Formula & System & Theory & Remark & Result \\
\hline
a free-standing (010) film of 6 cation layers cut from polar orthorhombic (Pca21) ZrO2 & polar axis c, 2×1 cell, bare, doped with 1 Si for Zr per 54 Å² cell, dopants in the middle layers & one-shot HSE06 on r²SCAN+rVV10 orbitals and geometries & not checked against measurements & energy of solution of silicon from α-cristobalite, releasing monoclinic ZrO₂ 1.042 eV per Si \\
freestanding (1̄11)-oriented monoclinic Hf₀.₅Zr₀.₅O₂ (P21/c) thin film with a thickness of 6 cation layers & Hf and Zr in alternate planes, 2×1 cell, bare, doped with 1 Si for Hf per 88 Å² cell, dopants in the middle layers & LDA on r²SCAN+rVV10 geometries & not checked against measurements & energy of solution of silicon from α-cristobalite, releasing monoclinic HfO₂ 2.060 eV per Si; absolute change on doping in the vacuum-level difference between the two faces 0.16 eV \\
freestanding (111)-oriented monoclinic HfO₂ (P21/c) thin film with a thickness of 6 cation layers & bare, doped with 1 Si for Hf per 49 Å² cell, dopants in the outermost cation layer & LDA on r²SCAN+rVV10 geometries & not checked against measurements & energy of solution of silicon from α-cristobalite, releasing monoclinic HfO₂ 0.219 eV per Si; vacuum-level step change ΔΔE_vac (doped minus undoped, dopant side minus opposite side) 0.31 eV \\